{"compound": "GaAlPSb", "space_group": "Cm", "method": "PBE+D3(BJ)", "hole effective mass (harmonic mean over directions) [m_0]": 0.462}